Computed values

compound & case & functional & remark & result \\
\hline
Si(111) with singly terminated top-layer atoms (0.9 per nm² carrying F instead of Cl, any others keeping Cl) & recoil ejection of F from the surface, F coordinated to 1 Si of the surface, topmost atom 0.46 Å higher, F kicked straight out along the normal, lateral cell area 1.15 nm², 0 K & r2SCAN molecular dynamics & this method missed its lab check on differences between elements' cohesive energies & threshold recoil energy 6.61 eV; ratio of the threshold recoil energy to the frozen-atom removal energy 1.15 \\
initially bare Ge(100), with buckled dimers (p(2×2)), then modified (added HCl: 4.7 per nm²) & recoil ejection of Cl from the surface, kick along the outward normal to the Cl atom, which has 1 Cl-Ge bond to the surface and is outermost, 1.28 nm² cell at 0 K & r2SCAN molecular dynamics & this method missed its lab check on differences between elements' cohesive energies & threshold recoil energy 4.06 eV; ratio of the threshold recoil energy to the frozen-atom removal energy 1.10 \\
initially bare amorphous HfO₂, with O replaced by 2 Br at 0.8 per nm² & recoil ejection of Br from the surface, Br sitting 0.40 Å below the top atom, 2-fold coordinated to substrate Hf, kicked straight out along the normal, lateral cell area 1.19 nm², 0 K & r2SCAN molecular dynamics & not checked against measurements; the fragment may still share charge with the slab where its flight was stopped; a learned potential made the glass & threshold recoil energy 6.39 eV; ratio of the threshold recoil energy to the frozen-atom removal energy 1.22 \\
bare NiO(100) & recoil ejection of Ni from the surface, kick along the outward normal to the Ni atom, which has 5 Ni-O bonds to the surface and lies 0.01 Å below the highest atom, 1.38 nm² cell at 0 K & r2SCAN molecular dynamics & not checked against measurements & threshold recoil energy 8.56 eV; ratio of the threshold recoil energy to the frozen-atom removal energy 1.06 \\
molybdenum (100) (clean starting surface, added fluorine coverage 2.5 nm⁻²) & recoil ejection of Mo from the surface, outward normal kick, Mo site with 9 Mo-Mo and 1 Mo-F bonds to the surface, 1.70 Å down from the uppermost atom, 0.79 nm² surface cell at 0 K & r2SCAN molecular dynamics & this method missed its lab check on differences between elements' cohesive energies; it probably has to squeeze past another atom & threshold recoil energy 7.10 eV; ratio of the threshold recoil energy to the frozen-atom removal energy 0.99 \\
copper (111) (clean starting surface, added sulfur coverage 4.6 nm⁻²) & recoil ejection of S from the surface, PKA: outermost S with 3 S–Cu bonds to the surface, direction: outward normal, cell: 0.66 nm², temperature: 0 K & r2SCAN molecular dynamics & this method missed its lab check on differences between elements' cohesive energies; may be off, as the trajectory didn't conserve energy well & threshold recoil energy 4.81 eV; ratio of the threshold recoil energy to the frozen-atom removal energy 1.06 \\
initially bare β-Si3N4(10-10), then modified (added HF: 0.8 per nm²) & recoil ejection of NH from the surface, whole NH group kicked along the outward surface normal, 2 N–Si bonds to the surface, group's N atom 2.06 Å below the topmost atom, 1.32 nm² cell, 0 K & r2SCAN molecular dynamics & not checked against measurements; the threshold for a recoil of one of its atoms alone could be quite different & threshold recoil energy 8.98 eV; ratio of the threshold recoil energy to the frozen-atom removal energy 1.28 \\
ruthenium (0001) (clean starting surface, added oxygen coverage 5.3 nm⁻²) & recoil ejection of O from the surface, PKA: outermost O with 3 O–Ru bonds to the surface, direction: outward normal, cell: 0.76 nm², temperature: 0 K & r2SCAN molecular dynamics & this method missed its lab check on differences between elements' cohesive energies & threshold recoil energy 5.51 eV; ratio of the threshold recoil energy to the frozen-atom removal energy 1.03 \\
bare α-MoO3(010) & recoil ejection of O from the surface, kick along the outward normal to the O atom, which has 2 O-Mo bonds to the surface and lies 1.95 Å below the highest atom, 1.29 nm² cell at 0 K & r2SCAN molecular dynamics & not checked against measurements & threshold recoil energy 10.1 eV; ratio of the threshold recoil energy to the frozen-atom removal energy 1.40 \\
MgO(100) with each replaced O exchanged for 2 Cl, 0.7 per nm², starting from the bare surface & recoil ejection of Mg from the surface, Mg given momentum along the outward surface normal, 4 Mg-O and 1 Mg-Cl bonds to the rest of the surface, Δz = 2.45 Å below the highest atom, 1.41 nm² cell, 0 K & r2SCAN molecular dynamics & not checked against measurements; it passes close to another atom & threshold recoil energy 12.2 eV; ratio of the threshold recoil energy to the frozen-atom removal energy 1.17 \\
OH-terminated a-SiO₂, reconstructed, then dosed with HCl at 4.1 nm⁻² & recoil ejection of SiCl2 from the surface, whole SiCl₂ group kicked along the outward surface normal, 2 Si–O bonds to the surface, group's Si atom 2.29 Å below the topmost atom, 1.45 nm² cell, 0 K & r2SCAN molecular dynamics & not checked against measurements; a weaker kick already tears the group apart; a learned potential made the glass; the threshold for a recoil of one of its atoms alone could be quite different & threshold recoil energy (at which the Si leaves as SiO) 23.9 eV \\